| crystal | space group | theory | DOS(E_F) [per eV per atom] |
|---|---|---|---|
| Ca3Pt2Ge4 | C2/m, #12 | r2SCAN | 0.38 |
| YSc7 | Immm, #71 | r2SCAN | 0.90 |
| CaAgSb | P-62m, #189 | r2SCAN | 0.003 |
| Sc2MnFe3 | P63/mmc, #194 | r2SCAN | 0.78 |
| CaAu4Al8Si | P4mm, #99 | r2SCAN | 0.27 |
| Ag5Ge2Te7 | C2, #5 | r2SCAN+rVV10 | 0.40 |
| Sc2PdZn6 | C2/m | r2SCAN | 0.44 |
| La2Al2Sn | Cmcm, #63 | r2SCAN | 0.43 |
| La5Ge2Bi2 | Cmce, #64 | r2SCAN+rVV10 | 0.73 |
| Ca5PdAg2 | Pbam, #55 | r2SCAN | 0.55 |
| La4Ru3 | C2/m, #12 | r2SCAN | 0.53 |
| Ba3CaZn4 | P4/mmm | r2SCAN | 0.77 |
| La2Ag4InSn3 | P-4m2, #115 | r2SCAN | 0.36 |
| FeSe2 | Cmce, #64 | r2SCAN+rVV10 | 0.62 |
| MgTa2Pd9 | I4/mmm, #139 | r2SCAN | 0.25 |
| NiPdSe | Pnma, #62 | r2SCAN | 0.56 |